DFT results

RPBE//r²SCAN+rVV10 run on hydroxyl-terminated α-Al₂O₃(0001), 15.3 bridging OH per nm², reaction W(CO)6 → W(CO)5* + CO (neutral ligand's displacement), surface supercell of 1.37 nm² (remark: not checked against measurements) finished: pre-reaction adsorption energy, negative when bound = 0.17 eV, reaction energy from separated reactants to separated products = 1.73 eV, reaction energy at the most stable site found, from separated reactants to separated products = 1.56 eV, E_rxn with the gaseous product still adsorbed, relative to the separated reactants = 1.79 eV, E_des (product) = -0.05 eV
rev-vdW-DF2//r²SCAN+rVV10 run on H-covered Si(001)-2×1 with rebonded SB steps, reaction SiH3(g) + H* → SiH4(g) (abstraction by a radical) at a surface Si atom that is rebonded to a step, 4.73 nm² cell (remark: not checked against measurements; the surface has already gained unpaired spins) finished: pre-reaction adsorption energy, negative when bound = -0.71 eV
HSE06-D3(BJ)//r²SCAN+rVV10 run on Si0.5Ge0.5(100)-(2×1), with one Cl on each dimer atom, etch step (*GeCl)(*Si)2SiCl + HCl(g) → (*GeCl)(*Si)SiCl2 + *SiH (HCl breaking the Si-Si back bond), at the Si that starts bonded to Cl at 2.05, Si at 2.34, Si at 2.36 and Ge at 2.47 Å, whose 2.36 Å bond breaks, 1.22 nm² cell (remark: not checked against measurements; one random arrangement of the alloy) finished: initial-state adsorption energy Ead (negative for binding) = -0.17 eV, ΔE_rxn from isolated reactants to product = 0.02 eV
r²SCAN+rVV10 run on hydroxylated (1̄11) surface of monoclinic HfO₂, bearing 2.3 terminal and 2.3 bridging OH groups per square nanometre, reaction O-Zr(NMe2)3* + H2O → O-Zr(NMe2)2(OH)* + HNMe2 (co-reactant's ligand exchange; following O-H* + Zr(NMe2)4 → O-Zr(NMe2)3* + HNMe2; the grafted Zr is bonded to two O of the surface), surface supercell of 1.31 nm² (remark: not checked against measurements) finished: pre-reaction adsorption energy, negative when bound = -1.36 eV, reaction energy from separated reactants to separated products = -0.71 eV, E_rxn with the gaseous product still adsorbed, relative to the separated reactants = -1.22 eV, E_des (product) = 0.52 eV